Simulation summary

* TaNb2W13 (Amm2): PBEsol+DMFT long-time d-shell moment in the paramagnet (maximum over sites) 0.026 μB, maximum instantaneous local moment of a d shell 1.701 μB, ratio of the quasiparticle effective mass to the band mass 1.010
* ordered InP0.25Sb0.75 (R3m): DFT-HSE06 mean density of states in a window of roughly ±0.2 eV centred on EF 0.027 states/eV per atom
* TaWMo2P4 (P3m1), (11-20) surface, 6.4 Å film: optB88-vdW (remark: doubtful: it includes the strain energy of another functional's geometry) γ_surf 2.52 J/m^2
* Cu2ZnAl2 (Pmmn), (100) facet, 8.1 Å thick film: DFT-PBEsol mean density of states in a window of roughly ±0.2 eV centred on EF 0.358 states/eV per atom
* ordered Hf0.5Ti0.5VN2 (R3m): MACE-MPA-0 (machine-learned potential) volume per atom 9.7 Å3/atom
* CaScPt2Al (I-4m2): rev-vdW-DF2 (remark: doubtful: it includes the strain energy of another functional's geometry) heat of formation -1.04 eV/atom
* Pt2Te (C2/m), Pd_Pt defect (8-fold site), on 1 of 24 sublattice sites: DFT-r2SCAN unit-cell edge length a 11.57 Å, b-axis length 3.831 Å, unit cell dimension c 5.285 Å, average bond length at the dopant site (8 nearest neighbors) 2.832 Å, per-atom volume change ΔV/V0 -0.005 %
* rock-salt CoC: DFT-PBEsol theoretical VBM–CBM gap 0.00 eV
* ordered CuInSi0.5Ge0.5Se4 (C2): DFT (LDA) average electron effective mass 0.12 m_0
* Ti2NbSn (Ama2), (110) surface, 4.3 Å film: DFT-PBEsol mean density of states in a window of roughly ±0.2 eV centred on EF 1.343 states/eV per atom
* Sc2Zr2BiAs (I4mm), V_Bi^{×} defect, 30-site supercell: DFT-r2SCAN mean density of states in a window of roughly ±0.4 eV centred on EF 0.928 states/eV per atom
* Hf5Mo5Ge6 (P321), Si_Ge defect (next to 2 Ge, 5 Hf and 4 Mo), on 1 of 12 sublattice sites: PET-OMAD-S (machine-learned potential) ΔE_sub -0.43 eV
* Ni8In2Bi (P4/mmm): DFT-PBEsol mean density of states in a window of roughly ±0.4 eV centred on EF 1.041 states/eV per atom
* ordered Cd0.875Zn0.125Se0.625Te0.375 (P3m1), Bi_Se defect (site 3 of 5), on 1 of 15 sublattice sites: optPBE-vdW (remark: doubtful) M_tot per cell 0.413 μB, maximum spin magnetic moment on a single atom 0.098 μB
* ordered YAgTe0.5S1.5 (Cm): DFT-PBEsol theoretical VBM–CBM gap 0.71 eV
* ordered Zr0.25Ti0.75N (I4/mmm), (100) facet, 10.8 Å thick film: DFT-HSE06 theoretical VBM–CBM gap 0.00 eV
* GeS2 (P42/nmc), Mg substituting for Ge, 1 in 8: r2SCAN+D3(BJ) theoretical largest spacing between adjacent energy levels near the Fermi level 1.500 eV, theoretical E_LUMO − E_HOMO 0.000 eV [measured: undoped GeS2 (amorphous): optical gap 3.15 eV]
* Lu3Au3Sb4 (I-43d): DFT-HSE06 theoretical largest spacing between adjacent energy levels near the Fermi level 0.997 eV, theoretical E_LUMO − E_HOMO 0.997 eV
* ordered Zr0.25Ti0.75Au (P4mm), O_i^{×} defect, 32-site supercell: DFT-PBEsol mean density of states in a window of roughly ±0.4 eV centred on EF 0.573 states/eV per atom
* Ca2SnO4 (Pbam), Pt_Sn defect, on 1 of 4 sublattice sites: DFT-HSE06 theoretical largest spacing between adjacent energy levels near the Fermi level 3.586 eV, theoretical E_LUMO − E_HOMO 3.586 eV [measured: undoped Ca2SnO4 (Pbam): band gap 5.05 eV]
* ordered Sc2Te1.75Se1.25 (Pm): rVV10 (remark: doubtful: the gap is so narrow that the bands may be crossed or inverted) theoretical VBM–CBM gap 0.09 eV
* Mg3Cd3Se2Te4 (P3m1): WC theoretical largest spacing between adjacent energy levels near the Fermi level 0.832 eV, theoretical E_LUMO − E_HOMO 0.832 eV
* GeGa4Se7 (Pc), As_Se defect (site 2 of 7), on 1 of 28 sublattice sites: r2SCAN+D3(BJ) M_tot per cell 1 μB, maximum spin magnetic moment on a single atom 0.365 μB
* CuMoO4-III (P-1), Cd_Cu defect, on 1 of 4 sublattice sites: DFT-r2SCAN (remark: not the ground state) unit-cell edge length a 4.864 Å, b-axis length 4.896 Å, unit cell dimension c 5.939 Å, average bond length at the dopant site (4 nearest neighbors) 2.187 Å, per-atom volume change ΔV/V0 4.233 %